Task: estimate the r2SCAN+rVV10 on rescaled r2SCAN geometries result for Cl bound to the Ta vacancy in TaN (P-6m2, #187) (Cl next to 6 N and 7 Ta, including the vacancy's formation, Cl taken from Cl2 gas, removed Ta referred to the pure element) (remark: not checked against measurements).
Answer: energy of solution ΔE_sol (ZPE not included) 7.00 eV and solution energy with zero-point vibrational energy (ZPVE) evaluated at the r2SCAN level 7.04 eV

Task: estimate the PBEsol on r2SCAN geometries result for Au on Al's site in NbAl3 (I4/mmm) (the lowest of the inequivalent sites, rich limits set by the pure elements or spontaneous vacancies, ignoring other compounds) (remark: not checked against measurements).
Answer: Au impurity formation energy in the Nb-rich limit, referenced to bulk Au -0.45 eV and Au impurity formation energy in the Al-rich limit, referenced to bulk Au 0.12 eV

Task: estimate the RPBE on rescaled r2SCAN geometries result for B bound to the C vacancy in AlV2C (P6_3/mmc, #194) (B next to 6 V, including the vacancy's formation, B taken from B2H6 with release of H2, removed C referred to the pure element) (remark: not checked against measurements).
Answer: energy of solution ΔE_sol (ZPE not included) 0.86 eV and solution energy with zero-point vibrational energy (ZPVE) evaluated at the r2SCAN level 0.56 eV

Task: estimate the PBEsol on rescaled r2SCAN geometries result for I bound to the N vacancy in AlTiN2 (I4_1/amd, #141) (I next to 3 Al and 3 Ti and 10 N, including the vacancy's formation, I taken from I2 gas, removed N referred to the pure element) (remark: not checked against measurements; the small cell strains the trapped impurity, raising its energy).
Answer: energy of solution ΔE_sol (ZPE not included) 11.72 eV and solution energy with zero-point vibrational energy (ZPVE) evaluated at the r2SCAN level 11.76 eV